Simulation summary

Within PBEsol ΔSCF on r2SCAN+rVV10 geometries, a Cl atom (bonded to Hf; accepting an H bond from O; one of 2 alike) of intact adsorbed HfCl4 on hydroxylated (1-102)-oriented α-Al2O3 slab with 4.1 singly coordinated and 4.1 bridging OH groups per nm² (adsorbed at an areal density of 0.82/nm²) (remark: not checked against measurements; a bond of the surface opens) is found to have a ΔBE(Cl 2p3/2) vs. Cl bonded to Hf in HfCl4(g) of -3.25 eV.